compound, space group, system, method, remark, substitution energy E_sub [eV]
β-Nb2C, P-31m, "Sn substituting for Nb, 1 in 18", DFT (PBEsol), -, 3.03
L12 Fe₃Ga, Pm3̄m, "Ir replacing Ga, substitution level 1/8", DFT (PBEsol), -, 1.02
MoNNb, P3m1, "Sn replacing Nb, substitution level 1/9", DFT-LDA, doubtful: it includes the strain energy of another functional's geometry, 2.41
CaSc2Zn9, C2/m, "Au substituting for Zn (site 2 of 3), 1 in 27", r2SCAN meta-GGA, -, -0.54
CaO₆TeZr, P312, "S replacing O, substitution level 1/18", DFT (PBEsol), -, 2.87
D019 Ir₃Mo, -, "Pb replacing Mo, substitution level 1/6", optB88-vdW, doubtful: it includes the strain energy of another functional's geometry, 3.02
4H-SnS2, P63mc, "Pb substituting for Sn, 1 in 8", rVV10, -, 1.22
As₅GeSc₈, I4̄, "Sb replacing As (site 1 of 2), substitution level 1/10", DFT-LDA, doubtful: it includes the strain energy of another functional's geometry, 1.04
AlBa₂LiS₄, P2₁/m, "Br replacing S (site 1 of 3), substitution level 1/16", HSE06 hybrid DFT, doubtful: it includes the strain energy of another functional's geometry, 1.54
ullmannite-type BiIrSe, -, "Te replacing Bi, substitution level 1/8", DFT-LDA, doubtful, 0.03
Au₅In₄Ni, P1̄, "Ga replacing In (next to 4 Au and 2 Ni), substitution level 1/12", HSE06 hybrid DFT, -, 0.11
Ta2TiC3, P-3m1, "Si substituting for C (site 4 of 4), 1 in 24", HSE06 hybrid DFT, -, 4.20
BaPdSiGe2, I4mm, "Sn substituting for Ge, 1 in 10", DFT (PBEsol), -, 0.11
CuIn, C2/m, "Pb replacing In (next to 6 Cu and 6 In), substitution level 1/15", DFT-LDA, doubtful: it includes the strain energy of another functional's geometry, 0.89
Au₅Ga₂Ge₂, C2/m, "Cd replacing Ga, substitution level 1/6", DFT (PBEsol), -, 0.11
MgRh3In2, P4/mmm, "Pb substituting for In, 1 in 8", OFR2, doubtful: it includes the strain energy of another functional's geometry, 1.16